Computed values

At the DFT (r2SCAN) level, an In atom (bonded to 6 O; 2.88 Å from the defect) at interstitial H (charge +1; as a hydroxyl; nearest metals In at 2.4 Å, In at 2.7 Å, Zn at 2.8 Å, Ga at 2.8 Å and In at 2.9 Å) in amorphous InGaZnO₄ (remark: not checked against measurements; a learned potential made the glass; without the cell's charged background, about 0.2 eV higher per unit of positive charge; with the core hole its sign may differ) shows an In 1s XPS binding energy shift (initial-state approximation) referenced to the mean of all In sites in the defect-free film of 0.29 eV and an initial-state In 1s core-level shift (CLS) from the same atom's binding energy in the pristine structure of -0.01 eV.